Task: estimate the r2SCAN+rVV10 result for the reaction O-H* + Ta(NtBu)(NMe2)3 → O-Ta(NHtBu)(NMe2)3* (Ta(NtBu)(NMe2)3 = (tert-butylimido)tris(dimethylamido)tantalum) at a full inhibitor layer of (dimethylamino)trimethylsilane (bound by SiMe3(NMe2) + H* → SiC3H9* + C2H7N; 2.8 per nm²) on a-SiO2 (4.1 OH/nm²) (lateral cell area: 1.45 nm²) (remark: one patch of a glass that a learned potential made; the slab has a lower form).
Answer: Bader charge of the reacting O atom at the transition state -1.59 e, Bader charge of the reacting H atom at the transition state 0.46 e, Bader charge of the reacting Ta atom at the transition state 2.59 e and Bader charge of the reacting N atom at the transition state -1.29 e

Q: What does r2SCAN+rVV10 give for the reaction O-H* + HfCpCl3 → O-HfCl3* + CpH (HfCpCl3 = trichloro(cyclopentadienyl)hafnium) at a full inhibitor layer of butanethiol (bound by BuSH + OH* → C4H9S* + H2O; 3.3 per nm²), less one molecule per cell, on a-HfO2 (6.7 OH/nm²) (lateral cell area: 1.19 nm²) (remark: one patch of a glass that a learned potential made)?
A: The Bader charge of the reacting O atom at the transition state is -1.27 e, the Bader charge of the reacting H atom at the transition state is 0.39 e, the Bader charge of the reacting Hf atom at the transition state is 2.47 e and the Bader charge of the reacting C atom at the transition state is -0.18 e.